Computed values

compound  symmetry  case  theory  result
Ti2CN  P4/mmm  -  PBE  atomic volume 9.8 Å³/atom
orthorhombic AuCuSn2  No. 58  (001) slab, 8.7 Å thick film  PET-MAD-S 1.6 (machine-learned potential)  surface formation energy 0.86 J/m²